First-principles data

According to DFT (PBE), SrPbTi₂O₆ (Pmm2) has an average volume per atom of 14 Å^3/atom.
According to DFT (PBEsol), ordered Si₀.₅Ge₀.₅ (Ama2) (-2% uniaxial strain along [010]) has a first-shell Si bond distance (max.) of 2.419 angstrom and an avg. transverse strain εT of 0.588 %.